{"compound": "tantalum (Ta)", "space_group": "Im-3m", "system": "silicon interstitial migration", "method": "optB86b-vdW on r2SCAN geometries", "remark": "not checked against measurements", "solution energy at the highest saddle (against bulk Si) [eV]": 2.99}
{"compound": "molybdenum disilicide (MoSi2)", "space_group": "I4/mmm", "system": "copper interstitial migration", "method": "optB86b-vdW on r2SCAN geometries", "remark": "not checked against measurements; may not be converged with the cell's size", "solution energy at the highest saddle (against bulk Cu) [eV]": 6.14}
{"compound": "tungsten disilicide (WSi2)", "space_group": "I4/mmm", "system": "aluminum interstitial migration", "method": "r²SCAN", "remark": "not checked against measurements; may not be converged with the cell's size", "solution energy at the highest saddle (against bulk Al) [eV]": 6.85}
{"compound": "titanium diboride (TiB2)", "space_group": "P6/mmm", "system": "silver interstitial migration", "method": "RPBE on r2SCAN geometries", "remark": "not checked against measurements; may not be converged with the cell's size", "solution energy at the highest saddle (against bulk Ag) [eV]": 13.52}
{"compound": "Ti", "space_group": "P63/mmc", "system": "Mn migration by the interstitial mechanism", "method": "PBEsol on r2SCAN geometries", "remark": "not checked against measurements", "solution energy at the highest saddle (against bulk Mn) [eV]": 1.35}
{"compound": "tungsten (W)", "space_group": "Pm-3n", "system": "ruthenium interstitial migration", "method": "r²SCAN", "remark": "not checked against measurements", "solution energy at the highest saddle (against bulk Ru) [eV]": 7.55}
{"compound": "zirconium diboride (ZrB2)", "space_group": "P6/mmm", "system": "molybdenum interstitial migration", "method": "RPBE on r2SCAN geometries", "remark": "not checked against measurements; may not be converged with the cell's size", "solution energy at the highest saddle (against bulk Mo) [eV]": 13.39}